{"formula": "bare Ru(0001)", "case": "surface Ru atom (bonded to 9 Ru, and to Ru of the adsorbate; level with the adsorbate-free surface's top heavy atom; one of 2 alike) beside intact adsorbed RuCp2, coverage 0.99 per nm²", "xc": "r²SCAN+rVV10", "remark": "partly dissociated, with a bond stretched by over 18%", "minimum bond distance r_min(Ru–Ru) [angstrom]": 2.55, "length of the longest ruthenium–ruthenium bond [angstrom]": 2.86, "Ru–Ru(adsorbate) bond length [angstrom]": 2.61}